First-principles data

crystal; case; functional; remark; result
the aqueous cleavage of the Si-O bond of Si(C(CH3)3)(CH3)2-OSiH3 (a cluster model of a silylated oxide or low-k film) by F⁻; 3 further explicit waters, etchant at 1 mol/L, associative path; r2SCAN-D4/SMD//B3LYP-D4; this method missed its lab check; "largest free energy barrier at 25 °C measured from the reactants or any preceding minimum 105.3 kJ/mol; common logarithm of the transition-state theory (TST) rate per bond per second in 1 molar etchant at 25 °C -5.7"
Si-Si scission by F⁻(aq) (Si model cluster: Si(SiH₃)(OH)₂-SiH₃); 6 additional explicit water molecules, 1 M etchant, associative mechanism; PBE0-D3(BJ)/SMD//B3LYP-D4; this method missed its lab check; "largest free energy barrier at 25 °C measured from the reactants or any preceding minimum 41.2 kJ/mol; common logarithm of the transition-state theory (TST) rate per bond per second in 1 molar etchant at 25 °C 5.6"
the aqueous oxidation of the Ge-H bond of Ge(GeH3)2(OH)-H (a cluster model of germanium) by H2O2; 3 further explicit waters, etchant at 1 mol/L, an alternative to the lowest path found, multistep oxidation; PBE0-D3(BJ)/SMD//B3LYP-D4; "this method missed its lab check; ωB97M-V's barriers for Ge and SiGe are far above those from measured etch rates"; largest free energy barrier at 25 °C measured from the reactants or any preceding minimum 148.4 kJ/mol
Si-C bond breaking by aqueous F⁻/NH₄⁺ etchant in the Si(OSiH₃)₂(OH)-CH₃ cluster model of low-k carbon-doped oxide; direct mechanism with no adduct intermediate, 3 additional explicit waters, preformed etchant complex at 1 mol/L; r2SCAN-D4/SMD//B3LYP-D4; this method missed its lab check; "largest free energy barrier at 25 °C measured from the reactants or any preceding minimum 164.4 kJ/mol; log10 of the per-bond transition state theory rate in s⁻¹ at 25 °C with 1 M preformed etchant complex -16.0"
Si-O hydrolysis aided by F⁻ (aqueous, SiO₂ modeled as the cluster Si(OSiH₃)₃-OH); 1 M etchant, 3 more waters treated explicitly, associative channel, distinct from the lowest-lying path found; PBE0-D3(BJ)/SMD//B3LYP-D4; this method missed its lab check; largest free energy barrier at 25 °C measured from the reactants or any preceding minimum 73.3 kJ/mol
reaction in water in which H₂O₂, acting with the F⁻ anion, oxidizes the Si–Ge bond of Si(OH)₃-GeH₃ (a molecular model of SiGe); 3 additional explicit waters, 1 M preassociated etchant, alternative (not the lowest) path, multistep oxidation; PBE0-D3(BJ)/SMD//B3LYP-D4; "this method missed its lab check; ωB97M-V's barriers for Ge and SiGe are far above those from measured etch rates"; largest free energy barrier at 25 °C measured from the reactants or any preceding minimum 62.5 kJ/mol
breaking of the Hf-O bond in a cluster model of HfO₂, Hf(OH)₃-OHf(OH)₃, by HF with H₃O⁺ participation in the aqueous phase; 1 M preassembled etchant plus 3 more explicit water molecules, initial binding of the incoming ligand at the metal, not the lowest channel identified; ωB97M-V/SMD//B3LYP-D4; "this method missed its lab check; the metal has fewer neighbors than in many solids, so may react far more easily than its film; the metal may hold too few waters; ωB97M-V's barriers on metals are below measured ones; forms with a further bridge, which can be much lower, were left out"; largest free energy barrier at 25 °C measured from the reactants or any preceding minimum 51.6 kJ/mol
Ge–H oxidation in Ge(SiH₃)₂(OH)–H (SiGe model cluster) by HO₂⁻(aq); 3 extra explicit waters, c(etchant) = 1 mol/L, oxidation in one step; ωB97M-V/SMD//B3LYP-D4; "this method missed its lab check; probably too high, as this functional overestimates saddles with a long O-O bond; ωB97M-V's barriers for Ge and SiGe are far above those from measured etch rates"; "largest free energy barrier at 25 °C measured from the reactants or any preceding minimum 112.9 kJ/mol; common logarithm of the transition-state theory (TST) rate per bond per second in 1 molar etchant at 25 °C -7.0; decimal logarithm of the second-order Eyring rate coefficient per bond in dm³ mol⁻¹ s⁻¹ at 25 °C and infinite dilution -7.0"
H₃PO₄-induced splitting of Si(OH)F₂-OSiH₃ (SiO₂ model cluster) at its Si–O bond under aqueous conditions; 6 additional explicit water molecules, 1 M etchant, associative mechanism; LC-ωPBE-D3(BJ)/SMD//B3LYP-D4; this method missed its lab check; "largest free energy barrier at 25 °C measured from the reactants or any preceding minimum 53.6 kJ/mol; common logarithm of the transition-state theory (TST) rate per bond per second in 1 molar etchant at 25 °C 3.4"
the aqueous cleavage of the Si-N bond of SiF3-NHSiH3 (a cluster model of silicon nitride) by acid hydrolysis with H3O⁺; 2 further explicit waters, etchant at 1 mol/L, associative path; LC-ωPBE-D3(BJ)/SMD//B3LYP-D4; "this method missed its lab check; ωB97M-V's Si-N barriers are far below those from measured etch rates"; "largest free energy barrier at 25 °C measured from the reactants or any preceding minimum 56.6 kJ/mol; common logarithm of the transition-state theory (TST) rate per bond per second in 1 molar etchant at 25 °C 2.9"
the aqueous oxidation of the Si-Si bond of SiH(SiH3)2-SiH3 (a cluster model of silicon) by H2O2; 4 further explicit waters, etchant at 1 mol/L, multistep oxidation; ωB97M-V/SMD//B3LYP-D4; this method missed its lab check; "largest free energy barrier at 25 °C measured from the reactants or any preceding minimum 134.9 kJ/mol; common logarithm of the transition-state theory (TST) rate per bond per second in 1 molar etchant at 25 °C -10.8; decimal logarithm of the second-order Eyring rate coefficient per bond in dm³ mol⁻¹ s⁻¹ at 25 °C and infinite dilution -10.8"
aqueous oxidation of the Si-P bond of Si(OH)3-PH2 (a cluster model of phosphorus-doped silicon) by HO2⁻; 3 additional explicit water molecules, 1 M etchant, stepwise oxidation; DLPNO-CCSD(T)/CBS//B3LYP-D4 plus ωB97M-V/SMD solvation; this method missed its lab check; "largest free energy barrier at 25 °C measured from the reactants or any preceding minimum 40.4 kJ/mol; common logarithm of the transition-state theory (TST) rate per bond per second in 1 molar etchant at 25 °C 5.7"
aqueous Si-N bond scission in Si(NHSiH₃)(NH₂)₂-NH₂ (a cluster representing silicon nitride) by H₃PO₄ in the presence of H₃O⁺; extra explicit H2O: 3, etchant: 1 mol/L, preassociated, mechanism: associative, path: alternative to lowest found; r2SCAN-D4/SMD//B3LYP-D4; "this method missed its lab check; ωB97M-V's Si-N barriers are far below those from measured etch rates"; largest free energy barrier at 25 °C measured from the reactants or any preceding minimum 40.2 kJ/mol
the aqueous cleavage of the Ge-O bond of Ge(OH)3-OGe(OH)3 (a cluster model of GeO2) by water; 1 further explicit water, in pure water, an alternative to the lowest path found, associative path; LC-ωPBE-D3(BJ)/SMD//B3LYP-D4; this method missed its lab check; largest free energy barrier at 25 °C measured from the reactants or any preceding minimum 75.8 kJ/mol
the aqueous cleavage of the Si-Si bond of Si(OH)3-SiH2F (a cluster model of silicon) by HF2⁻; 3 further explicit waters, etchant at 1 mol/L, associative path; LC-ωPBE-D3(BJ)/SMD//B3LYP-D4; this method missed its lab check; "largest free energy barrier at 25 °C measured from the reactants or any preceding minimum 80.0 kJ/mol; common logarithm of the transition-state theory (TST) rate per bond per second in 1 molar etchant at 25 °C -1.2"
the aqueous cleavage of the Si-N bond of SiF3-NHBH2 (a cluster model of SiBN) by H3PO4; 3 further explicit waters, etchant at 1 mol/L, associative path; ωB97M-V/SMD//B3LYP-D4; "this method missed its lab check; ωB97M-V's Si-N barriers are far below those from measured etch rates"; "largest free energy barrier at 25 °C measured from the reactants or any preceding minimum 62.0 kJ/mol; common logarithm of the transition-state theory (TST) rate per bond per second in 1 molar etchant at 25 °C 1.9; decimal logarithm of the second-order Eyring rate coefficient per bond in dm³ mol⁻¹ s⁻¹ at 25 °C and infinite dilution 1.9"
aqueous HF/H₃O⁺ cleavage of the Ge-F bond in Ge(OH)₃-F; extra explicit H2O: 3, etchant: 1 mol/L, preassociated, mechanism: associative, path: alternative to lowest found; ωB97M-V/C-PCM//B3LYP-D4; this method missed its lab check; largest free energy barrier at 25 °C measured from the reactants or any preceding minimum 42.2 kJ/mol
O-O-bond-conserving cleavage of the Si-N bond of Si(NH₂)₂(OH)-NH₂ by anionic HO₂⁻ in water (cluster model of silicon nitride); 1 M etchant, 3 more waters treated explicitly, associative channel, distinct from the lowest-lying path found; ωB97M-V/SMD//B3LYP-D4; "this method missed its lab check; ωB97M-V's Si-N barriers are far below those from measured etch rates"; largest free energy barrier at 25 °C measured from the reactants or any preceding minimum 39.0 kJ/mol
aqueous cleavage of the Si–O bond of Si(OH)₃–OGe(OH)₃, a cluster model of the oxide of SiGe, by water assisted by NH₃; 3 additional explicit water molecules, 1 M etchant, associative mechanism; ωB97M-V/SMD//B3LYP-D4; this method missed its lab check; "largest free energy barrier at 25 °C measured from the reactants or any preceding minimum 54.6 kJ/mol; common logarithm of the transition-state theory (TST) rate per bond per second in 1 molar etchant at 25 °C 3.2; decimal logarithm of the second-order Eyring rate coefficient per bond in dm³ mol⁻¹ s⁻¹ at 25 °C and infinite dilution 3.4"
aqueous oxidation of the Si-As bond of SiH2(OH)-AsH2 (a cluster model of arsenic-doped silicon) by H2O2 with NH3; 3 additional explicit water molecules, 1 M preassociated etchant, stepwise oxidation; LC-ωPBE-D3(BJ)/SMD//B3LYP-D4; this method missed its lab check; "largest free energy barrier at 25 °C measured from the reactants or any preceding minimum 76.1 kJ/mol; log10 of the per-bond transition state theory rate in s⁻¹ at 25 °C with 1 M preformed etchant complex -0.5"
hydrolysis of the Si–C bond of Si(OH)₃-CH₃ (a low-k organosilicate cluster model) in aqueous solution; 6 explicit H2O added, in neat water, dissociative; ωB97M-V/SMD//B3LYP-D4; this method missed its lab check; "largest free energy barrier at 25 °C measured from the reactants or any preceding minimum 197.7 kJ/mol; log10 of the Eyring rate constant per bond (s⁻¹) in pure water at 25 °C -21.8"
aqueous oxidation of the Si-H bond of Si(OH)-H on an edge of a ten-atom cage cut from silicon and capped with H, as on a (100) face (a cluster model of silicon) by peracetic acid with HF; 3 additional explicit water molecules, 1 M preassociated etchant, stepwise oxidation; PBE0-D3(BJ)/SMD//B3LYP-D4; this method missed its lab check; "largest free energy barrier at 25 °C measured from the reactants or any preceding minimum 82.8 kJ/mol; log10 of the per-bond transition state theory rate in s⁻¹ at 25 °C with 1 M preformed etchant complex -1.7"
rupture of the Sn–N bond of SnF₃-NHSn(OH)₃ (a molecular model of the oxidised surface of tin nitride) by the HF₂⁻ anion in water; explicit solvation by 3 further H2O, 1 mol dm⁻³ etchant, mechanism in which the metal first coordinates the new ligand; ωB97M-V/SMD//B3LYP-D4; "this method missed its lab check; the metal has fewer neighbors than in many solids, so may react far more easily than its film; the metal may hold too few waters; ωB97M-V's barriers on metals are below measured ones; forms with a further bridge, which can be much lower, were left out"; "largest free energy barrier at 25 °C measured from the reactants or any preceding minimum 109.2 kJ/mol; common logarithm of the transition-state theory (TST) rate per bond per second in 1 molar etchant at 25 °C -6.3"
the aqueous cleavage of the Si-Si bond of Si(OH)3-Si(GeH3)3 (a cluster model of SiGe) by HF; 3 further explicit waters, etchant at 1 mol/L, associative path; LC-ωPBE-D3(BJ)/SMD//B3LYP-D4; this method missed its lab check; "largest free energy barrier at 25 °C measured from the reactants or any preceding minimum 80.2 kJ/mol; common logarithm of the transition-state theory (TST) rate per bond per second in 1 molar etchant at 25 °C -1.3"